Computed values

formula	symmetry	functional	density of states within about 0.4 eV of the Fermi level [states/eV per atom]
Ti$_{4}$ZrHfN$_{6}$	C2/m	PW91	0.421